DFT results

compound, space group, case, functional, remark, result
transition state for N penetration into the Sc-terminated ScSi(010) surface, -, "axes c < a < b, 1.7 N atoms/nm², between its most stable site on the surface and that up to 2.15 Å deep", rev-vdW-DF2, -, "N vibrational frequency (lower of two transverse modes, frozen lattice) 468 1/cm; N local vibrational mode (LVM) frequency, higher of two normal to the migration path, host frozen 697 1/cm"
HfF2* + H* → HfF* + HF* on the Si-terminated HfSi(210) surface (b < c < a), -, -, r²SCAN+rVV10//rev-vdW-DF2, the same calculation in rev-vdW-DF2 missed its lab check, activation barrier with respect to the separately adsorbed reactants 2.82 eV
"N dangling bond + H, backed by two Si, near the interface of Si3N4 on polar GaN faces", -, "Si3N4/GaN interface #1 (Ga-polar, (0001)), 5.3 Å on the amorphous Si3N4 side", HSE06, one site in one model; a lower structure may be missing; not checked against measurements, defect passivation energy with a reservoir of H2 molecules and a mid-gap Fermi level in GaN (negative for an exothermic reaction) -1.98 eV
"Si DB backed by three O atoms near the Si0.75Ge0.25(110)/SiO2 interface, Si0.75Ge0.25 strained to Si", -, "4.3 Å into the amorphous SiO2 from interface 2, total charge 0, reaction: Si-H + HCl → Si-Cl + H2", RPBE, one path at one site in one model; not checked against measurements, backward barrier 2.49 eV
BN, F-43m, "Mg on B's site next to interstitial H, charge +1, spin 1/2, about Cs symmetry, nucleus: N with 4 B at 1.55 to 1.57 Å, 2.36 Å from the atom with the most spin, mean of 2 alike", PBEsol on HSE06 geometries, probably depends on the cell's size, ¹⁴N Fermi contact hyperfine constant 1.90 MHz; axial part b of the ¹⁴N hyperfine interaction (A∥ = a_iso + 2b) 2.68 MHz; ¹⁴N quadrupole coupling constant e²qQ/h 0.26 MHz; spin-up minus spin-down electron count in the atom's Voronoi cell 0.042 electrons
Si(100)-2×1 fully covered by Br-Si-Si-Br dimers, -, "recoil ejection of Si from the surface, kick along the outward normal to Si, 4 Si-Si bonds to the surface, 3.31 Å below the highest atom, 1.18 nm² cell at 0 K, one trajectory at 17.93 eV recoil", r²SCAN molecular dynamics, -, restoring force F acting on the recoiling Si atom at 116.45 fs 0.28 eV/Å
monoclinic HfO2, P21/c, "Ti on Hf's site next to interstitial O, charge +1, spin 1/2, about C1 symmetry, nucleus: Ti with 7 O at 1.88 to 2.28 Å, part of the defect, 2.96 Å from the atom with the most spin", r²SCAN on HSE06 geometries, -, spin-up minus spin-down electron count in the atom's Voronoi cell -0.006 electrons
"hydroxylated wurtzite-structure ZnO(10-10) slab with 3.0 on-top OH, 3.0 bridging OH and 3.0 H2O per nm²", -, "reaction O-H* + Ti(OiPr)4 → O-Ti(OiPr)3* + iPrOH (first ligand exchange), slab model with a 1.34 nm² lateral cell", RPBE//r²SCAN+rVV10, not checked against measurements, "E_ads of the unreacted molecule (negative = bound) 1.33 eV; energy of the separated products relative to the separated reactants 1.10 eV; E(separated products, best site found) − E(separated reactants) 0.42 eV; reaction energy ΔE, separated reactants → adsorbed products (before desorption) 1.57 eV; desorption energy E_des (gaseous product) -0.48 eV"